antipolar Pbca-ZrO2 with 12.5% of the host cations replaced by gallium and 3.12% of the oxygen sites left vacant to compensate, film constrained in plane to the (111) net of the polar phase, biaxially strained by -2%, own lowest-energy orientation, alloy modeled by one Zr28Ga4O62 SQS / DFT-PBEsol (remark: not checked against measurements; the monoclinic phase is strongly distorted) / energy relative to the monoclinic film: 14.9 meV per formula unit
antipolar orthorhombic (Pbca) HfO2 with Al on 6.25% of the cation sites and Nb on 6.25% of the cation sites, clamped to the polar phase's (001) plane at +2% biaxial strain, in its own lowest orientation, one quasi-random Hf28Al2Nb2O64 cell / HSE06 on r²SCAN+rVV10 geometries (remark: not checked against measurements) / energy relative to the monoclinic film: 111.6 meV per formula unit
t-ZrO2:Mg (P42/nmc) with 6.25% Mg on the cation sublattice and 3.12% charge-compensating V_O on the O sublattice, film constrained in plane to the (001) net of the polar phase, biaxially strained by -2%, own lowest-energy orientation, alloy modeled by one Zr30Mg2O62 SQS / r²SCAN+rVV10 (remark: this method missed its lab check) / energy relative to the monoclinic film: -1.1 meV per formula unit